At the r²SCAN level, Ge on Si's site with added H near the interface of nitrided SiO2 on the polar faces of 4H-SiC (3.2 Å into the 4H-SiC from interface 1, the Si face, (0001), of 4H-SiC against nitrided SiO2) (remark: one site in one model; not checked against measurements) shows a ΔE_pass (molecular H2 reference, EF at 4H-SiC midgap, negative if exothermic) of 1.81 eV. At the r²SCAN level, an O-vacancy–2H complex near the interface of an Al2O3 overlayer on GaN(0001) (2.7 Å into the amorphous Al2O3 from interface 1, the Ga face, (0001), of GaN against Al2O3) (remark: one site in one model; includes a wider rearrangement of the stack; a lower structure may be missing; not checked against measurements) shows an energy change upon passivation, with atoms supplied by or released as H2 molecules and the Fermi energy at the center of the GaN bandgap (negative when exothermic) of 1.29 eV. At the HSE06 level, V_O–2H complex near the interface of a-SiO2 on a-InGaZnO4 (2.2 Å into the amorphous InGaZnO4 from interface 2) (remark: one site in one model; the defect moves or rebonds away from this site; an unsure charge correction; a lower structure may be missing; the passivant doesn't stay bonded at the defect; a nearby site is lower; a lower state of another sort isn't counted; includes a wider rearrangement of the stack; not checked against measurements) shows a passivation reaction energy referenced to H2 molecules, with the Fermi level at mid-gap of amorphous InGaZnO4 (negative = exothermic) of -3.49 eV. According to HISS, a complex of hydrogen with germanium-site phosphorus close to where GeO2 meets (001)-oriented Ge (3.6 Å into the Ge from interface 1) (remark: one site in one model; not checked against measurements) has a passivation energy E_pass vs. molecular H2 (EF = Ev + Eg/2 of Ge, exothermic if negative) of 0.67 eV.